Simulation summary

Tl₂GeS₃ [No. 2], temperature: 600, carriers: holes, doping: 19 by r2SCAN -> μ_h (AMSET, 600 K, second-best axis) 2 cm2/V·s, fraction of hole scattering due to polar phonons in the pure crystal at 600 K 97 %, 1/τ_POP (holes, pure crystal, 600 K) 558.6 per ps, μ_h (p = 10¹⁹ cm⁻³, 600 K, AMSET) 2 cm2/V·s, hole conductivity σ_p from AMSET (10¹⁹ holes/cm³, 600 K) 4 S/cm, peak thermoelectric power factor (PF) for holes along the most favorable axis calculated with AMSET at 600 K 8.5 μW/(cm K²)